| Compound | Symmetry | Case | Theory | Remark | Quadrupole coupling eQVzz/h of ⁹¹Zr [MHz] |
|---|---|---|---|---|---|
| HfZrO$_{4}$ | Pc, #7 | F$_{O}$-N$_{O}$ pair, polar orthorhombic phase, Hf and Zr in alternate (001) planes, charge +1, spin 1/2, on the O site with 1 Hf and 2 Zr at a mean 2.11 Å and the O site with 2 Hf and 1 Zr at a mean 2.11 Å, about C1 symmetry, nucleus: Zr with 6 O at 2.03 to 2.30 Å and 1 N at 2.22 Å, 2.22 Å from the atom with the most spin | r2SCAN on HSE06 geometries | this charge is never the stable one; the sign means little, as η is near 1 | 16.5 |